Computed values

Mg$_4$TeO$_7$ in F-43m, no. 216, aluminum on the magnesium site, 1-in-8 replacement
functional: HSE06
theoretical gap between filled and empty levels: 0.000 eV